Simulation summary

RPBE//rev-vdW-DF2 predicts that AlH(dmap) adsorbed on Al-terminated NiAl(100) (dmap: 1-dimethylamino-2-propoxide) (remark: the same calculation in rev-vdW-DF2 missed its lab check) has a formation energy relative to Al(s), CH4(g), H2O(g), NH3(g) and H2(g) of 3.58 eV.

r2SCAN+rVV10 with HSE06 band edges predicts that a C interstitial defect in galena (PbS) (under the most favourable growth conditions for the dopant, Δμ_C = 0 eV relative to the elemental phase) (remark: a lower state may be missing; not checked against measurements) has a defect formation energy of the +4 charge state for EF at the valence band edge of 3.57 eV, a defect formation energy of the +3 charge state for EF at the valence band edge of 3.80 eV, a defect formation energy of the +2 charge state for EF at the valence band edge of 3.97 eV, a defect formation energy of the +1 charge state for EF at the valence band edge of 4.17 eV, a defect formation energy of the 0 charge state for EF at the valence band edge of 4.42 eV and a defect formation energy of the -1 charge state for EF at the valence band edge of 5.09 eV.

rev-vdW-DF2 predicts that the CHCCH(CH)O* fragmentation step giving CHCHO* + CHC* on an Rh(100) slab (remark: this method missed its lab check) has an activation energy from the adsorbed reactant of 0.62 eV.

ωB97M-V//ωB97X-D3(BJ) gives gaseous Mn(OH)(Me-amd)⁺ (cation of: (N,N'-dimethylacetamidinato)(hydroxo)manganese) a ground-state multiplicity of 5.

PBEsol ΔSCF on r2SCAN+rVV10 geometries predicts that a surface O atom (bonded to 2 Al; 3.7 Å below the adsorbate-free surface's top heavy atom) beside reacted EtOH (split into C2H5O (on Al) and H (on O)) on pristine surface of amorphous Al2O3 (surface coverage 0.90 nm⁻²) (remark: one small patch, and a learned potential made the glass; other products may be lower) has a binding energy Eb of the oxygen 1s level with respect to the vacuum level of the surface without adsorbates (calibrated to one measured line) of 535.60 eV and an O 1s relative binding energy (substrate line set to zero) of -1.29 eV.

binary-encounter-Bethe (BEB) theory on G0W0 levels//ωB97X-D3(BJ) predicts that gaseous Ir(thd)(CO) (name: carbonyl(2,2,6,6-tetramethyl-3,5-heptanedionato)iridium) (remark: not checked against measurements) has a peak value of the total electron ionisation cross-section Q_ion of 43.8 Å² and an electron energy at the ionization cross section maximum of 76 eV.

r2SCAN+rVV10 predicts that β-Si3N4(0001) with 6.0 OH and 6.0 NH per nm², after adsorbing 5.3 HF per nm² (1.50 nm² cell) (remark: a rebuilt layer, which a real surface needn't reach; the starting surface has a lower form) has a broken back-bond count per simulation cell of 11.

DFT-HSE06 predicts that interstitial C near the interface of nitrided SiO2 on the polar faces of 4H-SiC (1.8 Å into the amorphous SiO2 from interface 1, the Si face, (0001), of 4H-SiC against nitrided SiO2, bonded to 1 C + 1 H at charge +2, bonded to 1 C + 2 Si at charge -2) (remark: one site in one model; a metastable level; the defect moves or rebonds away from this site; this method missed its lab check; includes rebonding) has an optical transition level for charge +1 → 0 above EV of 4H-SiC of 2.45 eV, an E(q = 0, geometry of q = +1) − E(q = 0, relaxed geometry) of 1.94 eV and a ΔQ (+1/0) of 13.8 amu^½ Å.

CCSD(T)//ωB97X-D3(BJ) predicts that the gas-phase dissociative electron attachment e⁻ + Ge(OH)(Me-amd) → Ge(Me-amd)⁻ (rearranged) + OH (Me-amd: N,N'-dimethylacetamidinato) (remark: not checked against measurements) has a thermochemical threshold at 0 K of 4.11 eV.

ωB97M-V//ωB97X-D3(BJ) gives the gas-phase dissociative ionization e⁻ + YH(NEtMe)2 → Y(NEtMe)2⁺ (rearranged) + H + 2 e⁻ (remark: not checked against measurements) a thermochemical threshold at 0 K of 7.94 eV.

DFT-r2SCAN gives a Ga atom (with a share of the trapped electrons; neighbours O at 1.89, 1.89 and 1.93 Å; H at 2.02 Å; nearest metal In at 2.70 Å; 1.59 Å from the defect) at an O vacancy holding one H (charge -1; as H on metal; the missing O was bonded to 1 In and 2 Ga; nearest metals Ga at 1.6 Å, Ga at 2.0 Å, In at 2.2 Å, Ga at 3.3 Å and Ga at 3.3 Å) in non-crystalline In-Ga oxide of metal composition In:Ga = 1:5 (remark: not checked against measurements; a learned potential made the glass; metals trap two of the electrons, and in HSE06 such forms are almost never as stable as charge +1; without the cell's charged background, about 0.2 eV higher per unit of positive charge; with the core hole its sign may differ) an initial-state Ga 1s core-level shift (CLS) from the mean Ga binding energy in the defect-free film of 0.33 eV and a ΔEB(Ga 1s, initial state) with respect to the same site in the defect-free cell of 0.22 eV.

ωB97M-V//r2SCAN+rVV10 predicts that the reaction Hf* + 4 F* + 2 N2H4(g) → Hf vacancy + HfF4(N2H4)2(g) at a top Hf atom (originally bonded to 6 F) on HfF4(100) (1.52 nm² cell) (remark: not checked against measurements) has an overall reaction energy per atom removed of 1.38 eV.